| Crystal | Symmetry | Method | Result | measured |
|---|---|---|---|---|
| ordered Ba₀.₅Sr₀.₅Ga₂O₄ | Imm2 | DFT-r2SCAN | refractive indices for light polarised (along a) 1.782; refractive indices for light polarised (along b) 1.824; refractive indices for light polarised (along c) 1.808 | - |
| AsS2 | P21 | r2SCAN and r2SCAN+rVV10 | refractive indices for light polarised (along b) 2.587; refractive indices for light polarised (at θ = 89° from z and φ = 180° from x) 2.732; refractive indices for light polarised (at θ = 1° from z and φ = 0° from x) 2.842 | - |
| ordered Hf₀.₅Ti₀.₅O₂ | P2₁2₁2 | DFT-r2SCAN | refractive indices for light polarised (along a) 2.394; refractive indices for light polarised (along b) 2.384; refractive indices for light polarised (along c) 2.269 | Hf0.5Ti0.5O2 (orthorhombic, Pbcn): refractive index = 2.2 (film, at 550 nm, annealed, XPS Hf:Ti 0.38:0.62) |
| MgZrWO₆ | P4₂nm | DFT-r2SCAN | refractive indices for light polarised (across c) 2.180; refractive indices for light polarised (along c) 2.252 | - |
| YP₃O₉ | Cc | DFT-r2SCAN | refractive indices for light polarised (at θ = 16° from z and φ = 0° from x) 1.548; refractive indices for light polarised (along b) 1.556; refractive indices for light polarised (at θ = 74° from z and φ = 180° from x) 1.572 | - |
| Zn2(SeO4)(TeO3) | P21 | DFT-r2SCAN | refractive indices for light polarised (along b) 1.841; refractive indices for light polarised (at θ = 47° from z and φ = 180° from x) 1.851; refractive indices for light polarised (at θ = 43° from z and φ = 0° from x) 1.915 | - |
| LiBaAs | P-6m2 | DFT-r2SCAN | refractive indices for light polarised (across c) 2.706; refractive indices for light polarised (along c) 3.104 | - |
| alpha-TeO₂ | P4₁2₁2 | DFT-r2SCAN | refractive indices for light polarised (across c) 2.190; refractive indices for light polarised (along c) 2.331 | refractive index = 2.26 (in the basal plane), refractive index = 2.41 (along c) |
| ZnInF4 | P1 | DFT-r2SCAN | refractive indices for light polarised (at θ = 26° from z and φ = −57° from x) 1.701; refractive indices for light polarised (at θ = 65° from z and φ = 144° from x) 1.743; refractive indices for light polarised (at θ = 82° from z and φ = 50° from x) 1.905 | - |
| In4SiS4 | Cc | DFT-r2SCAN | refractive indices for light polarised (at θ = 69° from z and φ = 180° from x) 3.122; refractive indices for light polarised (at θ = 21° from z and φ = 0° from x) 3.286; refractive indices for light polarised (along b) 3.617 | - |
| PdP2S6 | C2 | DFT-r2SCAN | refractive indices for light polarised (at θ = 1° from z and φ = 0° from x) 2.479; refractive indices for light polarised (at θ = 89° from z and φ = 180° from x) 3.639; refractive indices for light polarised (along b) 3.667 | - |
| MgGeN₂ | I4̄2d | DFT-r2SCAN | refractive indices for light polarised (across c) 2.146; refractive indices for light polarised (along c) 2.227 | - |